Within DFT (PBEsol), CoRuSi2 [P4mm] (at 9 GPa) is found to have a density of states within about 0.2 eV of the Fermi level of 0.582 states/eV per atom and a mean Fermi velocity of 2.816 10⁵ m/s. NbWCN [Pmm2] (-3% biaxial strain in the (010) plane) was studied in rev-vdW-DF2, where its calculated band gap equals 0.0 eV. Ga2AsSb [P3m1] was studied in PET-OMat-S+D3(BJ) (machine-learned potential), where its formation energy equals -0.2 eV/atom. Sr2RuNbO6 [P4/mmm] was studied in DFT (PBE), where its volume equals 13 Å³/atom.